SnGe₃Se₃Te (#6), uniaxial strain ∥ [010]: +1.5%, transverse dimensions constant
functional: rev-vdW-DF2
directionally averaged hole effective mass (harmonic mean): 0.347 m_e
strain energy: 1.203 meV/atom
uniaxial stress (+ tensile, − compressive): 1.068 GPa